compound & case & theory & mean Born effective charge of Lu [e] & mean Born effective charge of Zr [e] & mean Born effective charge of O [e] \\
\hline
lutetium-doped tetragonal ZrO2 (space group P42/nmc) with Lu on 6.25% of its cation sites and compensating vacancies on 1.56% of its O sites & clamped to the polar phase's (111) plane at 0% biaxial strain, in its own lowest orientation, one quasi-random Zr30Lu2O63 cell & r2SCAN+rVV10 & 3.96 & 5.41 & -2.70 \\